Compound; Symmetry; Functional; E_f [eV/atom]
HfK2F6; P-62m, #189; LDA; -3.8